Computed values

PET-MAD-S 1.6 (machine-learned potential) run on ordered AgCNTe0.25S0.75 (Pm) finished: volume = 21.7 Å³ per atom